| crystal | symmetry | system | functional | remark | result |
|---|---|---|---|---|---|
| TiSi2 | Fddd | randomly placed Nb atoms on Ti sites, 6.2 per 100 lattice sites, or 19% of the Ti sites | r2SCAN on PBEsol geometries | - | N(E_F) 0.27 states/(eV atom) |
| (2×2) reconstruction of clean GaAs(111)A | - | neutral S atom on As's site, 1.66 nm² supercell | HSE06-D3(BJ)//r2SCAN+rVV10 | r2SCAN+rVV10 missed its lab check; includes a rearrangement of the surface; may include the trapping of the dopant's carrier | segregation energy L6 → L2 (4-fold), negative = favourable -0.19 eV |
| hydroxyl-covered monoclinic HfO₂(1̄11) with OH densities of 2.3 nm⁻² (terminal) and 2.3 nm⁻² (bridging) | - | N atom (in C10H24N3W; bonded to C and W, and to Hf of the surface) of the adsorbed product of the step O-H* + W(NtBu)2(NMe2)2 → O-W(NtBu)2(NMe2)* + HNMe2, areal coverage of 0.76 per square nanometer | r2SCAN ΔSCF on r2SCAN+rVV10 geometries | not checked against measurements; the product may have lower forms | core-level N 1s binding-energy shift (relative to N bonded to C and W in gaseous W(NtBu)2(NMe2)2) -0.21 eV; initial-state part of the N 1s shift (relative to N bonded to C and W in gaseous W(NtBu)2(NMe2)2) 0.82 eV; final-state (screening) part of the N 1s shift (relative to N bonded to C and W in gaseous W(NtBu)2(NMe2)2) -1.03 eV |
| bare Ir(111) | - | band of the antisymmetric C-H stretch of CH2 bonded to C and Ir (one mode per cell) at the reacting site after the step Pt(MeCp)Me3 → C9H15Pt* + H* (Pt(MeCp)Me3 dissociates at a C-H bond of the ring's methyl), 1.0 nm² cell | rev-vdW-DF2 | such values missed their lab check in r2SCAN+rVV10; the product may have lower forms | harmonic vibrational wavenumber ν̃ 3049 cm⁻¹ |